First-principles data

* SnGeSSe (Pm), +2.25% shear strain between [100] and [001]: evGW@r2SCAN calculated VBM–CBM gap 0.62 eV
* orthorhombic LiLa2O3H (Immm), sheared by +3% between the [100] and [010] axes: HSE06 calculated VBM–CBM gap 3.17 eV
* orthorhombic tin telluride (Pnma), uniaxially strained by +0.5% along [010]: HSE06 calculated VBM–CBM gap 0.51 eV; vs measured: unstrained SnTe (NaCl type, Fm-3m): band gap = 0.18 eV (300 K)
* Sn2P3O10 (Cm): r2SCAN calculated VBM–CBM gap 0.00 eV
* cubic SrCaFeH6 (F-43m): LDA calculated VBM–CBM gap 1.11 eV
* triclinic C14H8Hg2I4S6 (P-1), biaxial ε∥ = +2.25%, (001) plane: TASK calculated VBM–CBM gap 2.37 eV
* rhombohedral LiMgPt3Si (R3m): v2-sregTM calculated VBM–CBM gap 0.00 eV
* orthorhombic ordered SrCaSi0.5Ge0.5 (Imma): HSE06 calculated VBM–CBM gap 0.86 eV
* rhombohedral SrTl2MoWO8 (R3m): GAM calculated VBM–CBM gap 3.79 eV
* tetragonal NaBaAgHfS4 (P-42c): r2SCAN calculated VBM–CBM gap 2.02 eV
* HfNiSi3 (P2/m): OFR2 calculated VBM–CBM gap 0.00 eV
* monoclinic Au4Ag2In3 (C2/m): vdW-DF-cx (remark: doubtful: it relaxed to a cell whose proportions differ from the given one's by over 8%) calculated VBM–CBM gap 0.00 eV
* trigonal Sc2H2ClBr3 (P3m1): HSE06+D3 calculated VBM–CBM gap 3.78 eV
* monoclinic Hf2NiSi2 (C2/m), biaxial ε∥ = +1.2%, (001) plane: HSE06 calculated VBM–CBM gap 0.00 eV
* La2Cu2AlGa5 (Amm2), +2.4% uniaxial strain along [001]: PBEsol+D3(BJ) calculated VBM–CBM gap 0.00 eV
* LaCoIr (Imma): HSE06 calculated VBM–CBM gap 0.00 eV
* monoclinic HfWSiGe (P21/m): PBEsol+SOC calculated VBM–CBM gap 0.00 eV
* tetragonal Nb5MnRh4 (P4/mmm): HSE06 calculated VBM–CBM gap 0.00 eV
* monoclinic AgCu2Sn5 (Cm): HSE06 calculated VBM–CBM gap 0.00 eV
* trigonal ordered Rb0.5Na0.5PbP (P3m1): sX-LDA calculated VBM–CBM gap 0.51 eV
* hexagonal U2Ru3Al (P63/mmc): HSE06 calculated VBM–CBM gap 0.00 eV
* orthorhombic arsenic triselenide (Pnma): r2SCANh calculated VBM–CBM gap 1.37 eV; vs measured: As2Se3 (amorphous): optical gap = 1.73 eV (optical absorption and reflectivity)
* AlGaTeSSe (Pc), +3.38% shear strain between [100] and [010]: HSE06 calculated VBM–CBM gap 2.70 eV
* MgAg2SiTeSe3 (Cm), Cm order with 67% unlike pairs: HSE06 calculated VBM–CBM gap 1.56 eV